Simulation summary

diffusion of carbon along the Σ3 (111)[1-10] symmetrical tilt grain boundary in face-centered cubic rhodium by r²SCAN (remark: this method missed its lab check) -> E_seg relative to the most stable bulk Rh site (negative = bound) 0.00 eV
polar o-phase (Pca21) ZrO2 (001) film with 3 layers of metal ions and vacuum on both sides, polar axis c, with 2 H2O taken up on each face and 1 × (H⁺ taken off on the positive face and H⁺ added on the negative face) per 27 Å² cell by one-shot HSE06 on r2SCAN+rVV10 orbitals and geometries (remark: not checked against measurements; sensitive to the arrangement of H; the k-mesh can miss a band edge) -> χ (bulk CBM, P⁺ surface) 1.28 eV, Eea relative to the bulk conduction-band edge (negatively polarised face) 0.95 eV
amorphous SiO2 with a methylated surface, used as a model of SiOCH, having 2.8 Si-CH3 and 1.4 OH per square nanometer, reaction O-H* + HBpin → O-B(pin)* + H2 (HBpin = pinacolborane), 1.45 nm² cell, gas at 10 Pa by transition-state theory on HSE06-D3(BJ)//r2SCAN+rVV10 (remark: r2SCAN+rVV10 missed its lab check on sticking probabilities; one patch of a glass that a learned potential made; the slab may have a lower form) -> lg(r_net / s⁻¹) per site, competing pathways excluded, T = 150 °C -11.2, lg(r_net / s⁻¹) per site, competing pathways excluded, T = 250 °C -9.2, lg(r_net / s⁻¹) per site, competing pathways excluded, T = 350 °C -7.9, lg(r_net / s⁻¹) per site, competing pathways excluded, T = 450 °C -6.9
interstitial Cu at the Σ13 (510)[001] symmetric tilt grain boundary in diamond-cubic Si, charge 0, one solute atom per 1.51 nm² by DD-PBE0 (remark: not checked against measurements; its electronic state is unsure) -> E_seg at the most stable segregation site, relative to an interstitial site in bulk Si (negative if bound) -0.46 eV
amorphous HfO2 with 6.7 OH per 100 Å² of surface, reaction [C11H19O2]* + HfCl4 → Cl* + [C11H19O2]HfCl3* at a full inhibitor layer of 2,2,6,6-tetramethyl-3,5-heptanedione (enol) (bound by Hthd + OH* → C11H19O2* + H2O; 1.7 per nm²), 1.19 nm² cell, gas at 10 Pa by transition-state theory on r2SCAN+rVV10 (remark: not checked against measurements; an unconfirmed saddle; in the adsorbed product the ligand only bridges to the surface; one patch of a glass that a learned potential made; with estimated vibrations) -> log10 of the reverse rate constant in s⁻¹ at 250 °C 4.2
reaction IrI4(g) + e⁻ → IrI3⁺(g) + I(g) + 2e⁻ by ωB97M-V//ωB97X-D3(BJ) (remark: not checked against measurements; includes a large, rough spin-orbit shift; a ground state's spin is unsure) -> thermochemical reaction threshold ΔE(0 K) 10.07 eV
CuAl2 (I4/mcm), free-standing 0.57 nm thick (110) film, 5 atomic layers, both faces Al-terminated and cut 1.35 Å above the next Al layer, with 4.9 F atoms/nm² adsorbed in an ordered layer on the top face, 300 K, current along [1-1-1] by PBEsol on rescaled r2SCAN geometries (remark: not checked against measurements) -> ballistic Landauer conductance per width 4.97 G₀/nm, ballistic conductance per unit cross-sectional area 0.679 ×10¹⁵ S/m², per-area ballistic conductance ratio (G/A)/(G/A)_bulk 0.691, CRTA conductivity divided by the bulk value at identical τ 0.430, ballistic conductance ratio G/G_clean (same crystallographic direction) 0.608
substitutional Al_Si in the a-SiO2-based stack between TiN(001) electrodes, O excess 1.7 nm⁻², 10.4 Å from the electrode's outer plane at interface 2, in the amorphous SiO2, at a site bonded to 4 O, 8.6×10¹³ per cm² by r²SCAN (remark: one site in one model; a lone defect's would differ; not checked against measurements) -> formation energy at the electrode's Fermi level (against fcc Al and Si) 0.19 eV
Ir(111), with a quarter layer of O in fcc hollows (2×2), Cl atom (bonded to Si; one of 5 alike) of intact adsorbed Si2Cl6, coverage 0.98 per nm² by PBEsol ΔSCF on r2SCAN+rVV10 geometries (remark: not checked against measurements; at best metastable, as a reacted form is lower; a charge-transfer final state, so the main line may lie higher) -> Cl 2p3/2 CLS vs. Si-bonded Cl in gas-phase Si2Cl6 (WF of the adsorbate-free surface added) -0.93 eV
N(CH3)2* → CH3NCH2* + H* on the Al-terminated Al3Ta(110) surface by rev-vdW-DF2 (remark: not checked against measurements) -> reaction energy at infinite separation of the adsorbed species 0.98 eV
reaction GeClI3(g) + e⁻ → GeI3⁺(g) + Cl(g) + 2e⁻ by PBE0-D3(BJ)//ωB97X-D3(BJ) (remark: not checked against measurements) -> thermochemical reaction threshold ΔE(0 K) 11.06 eV
O vacancy in the vicinity of the a-InGaZnO4/a-Al2O3 interface, 0.4 Å into the amorphous Al2O3 from interface 2, total charge +1, reaction: H in the O vacancy → the vacancy + H on a nearby anion by HSE06 (remark: one path at one site in one model; not checked against measurements) -> forward activation energy 1.53 eV